Computed values

InGa₂Sb₃ (space group C222₁), (110) slab, 12.0 Å film
functional: r2SCAN-L
workfunction: 4.2 eV

Hf₅IrNi₂ (space group Fmmm), Ni_Hf× center (15-fold site), 32-atom cell
functional: r²SCAN
average outward displacement of the defect's nearest neighbors: -0.040 Å
greatest distance moved by any host atom: 0.333 Å

CdSnZn2Te4 (space group I-4), (100) surface, 9.8 Å film
functional: r²SCAN
conduction band minimum below the vacuum level: 4.3 eV

AgCu₄Al₃ (space group P3m1), (112̄0) slab, 4.1 Å film
functional: HISS
DOS within ~0.2 eV of E_F: 0.334 states/eV per atom

ZrTiAs2 (space group P63mc), (11-20) surface, 5.5 Å film
functional: r²SCAN
surface formation energy: 1.5 J/m²

SnSb₃ (space group R3̄m), (0001) slab, 11.0 Å film
functional: HISS+SOC
computed bandgap energy: 0.0 eV

CaAu₅GaGe (space group Imm2)
functional: r²SCAN
formation energy: -0.3 eV atom⁻¹

V₆RhCu (space group Pm3̄), Vac_Rh× center, 32-atom cell
functional: optB88-vdW
DOS within ~0.4 eV of E_F: 1.216 states/eV per atom